Computed values

β-Si3N4(0001) with 6.0 NH2 and 6.0 NH per nm², C atom (in a molecule with no bond to the surface; bonded to N and 3 C; one of 2 alike) of intact adsorbed W(NtBu)2(NMe2)2, coverage 0.67 per nm² by r2SCAN+rVV10 -> bond length C-N 1.44 Å, bond length C-C 1.53 Å, height above the adsorbate-free surface's top heavy atom 3.6 Å